DFT results

Calculations on CaP2Zn2 (space group P-3m1) with PBEsol yield an electron effective mass of 0.32 m_e.
With r2SCAN, we obtain for Bi2CaMg5N2 (space group I4/mmm) an electron effective mass of 0.14 m_e.
With PBEsol, we obtain for K2O3Te (space group Cc) an electron effective mass of 1.45 m_e.
With PBEsol, we obtain for AlCsI6Sr (space group P312) an electron effective mass of 0.64 m_e.
With PBEsol, we obtain for Ba3SSe2 (space group C2/c) (remark: doubtful) an electron effective mass of 0.41 m_e.
Calculations on MgPb3S2Se2 (space group R-3m) with r2SCAN yield an electron effective mass of 0.27 m_e.
With r2SCAN, we obtain for Mg2CdP2 (space group P3m1) an electron effective mass of 0.25 m_e.
With PBEsol, we obtain for H4Rb2Zn (space group I4/mmm) an electron effective mass of 0.33 m_e.
Calculations on HgP2Sr2 (space group I4/mmm) with LAK yield an electron effective mass of 0.95 m_e.
With MN15-L, we obtain for Ba2SH2 (space group P-3m1) an electron effective mass of 0.78 m_e.
With PBEsol, we obtain for MgYNO (space group Pmc21) an electron effective mass of 0.30 m_e.
Calculations on Cs4CuO2RbSe (space group P4/mmm) with HSE06 yield an electron effective mass of 0.49 m_e.
Calculations on AgS3ScSr (space group Cmcm) with PBEsol yield an electron effective mass of 0.81 m_e.
Calculations on Ba3Ge2S8Sr (space group Pm) with r2SCAN+D3(BJ)-ATM (remark: doubtful) yield an electron effective mass of 0.74 m_e.
With r2SCAN, we obtain for Ga5As3Se3 (space group Pmm2) an electron effective mass of 0.11 m_e.
With r2SCAN, we obtain for B2MgS4 (space group I4/m) an electron effective mass of 0.61 m_e.
With r2SCAN, we obtain for Al4As2NP (space group I-4) an electron effective mass of 0.24 m_e.
With vdW-DF, we obtain for Ag2AlGaO4 (space group I-4) an electron effective mass of 0.25 m_e.
With HSE06+D3(BJ), we obtain for O16Se3Te5 (space group Pm) (remark: doubtful: the cell isn't fully relaxed) an electron effective mass of 0.92 m_e.
Calculations on Cl6LiRbSn (space group P312) with PBEsol yield an electron effective mass of 0.97 m_e.
With optB88-vdW, we obtain for As2Mg2NaRb (space group P4mm) an electron effective mass of 0.12 m_e.
With r2SCAN, we obtain for Ba3O18Pb3Sr2Ta4 (space group P-6) an electron effective mass of 1.11 m_e.
Calculations on Br3Cs2CuFr2 (space group Cmmm) with PBEsol yield an electron effective mass of 0.52 m_e.
Calculations on AgAu2RbSe2 (space group C2/m) with PBEsol yield an electron effective mass of 0.33 m_e.